| Formula | Symmetry | Theory | Calculated band gap [eV] |
|---|---|---|---|
| Al₃Ru₄W | #139 | DFT-r2SCAN | 0.0 |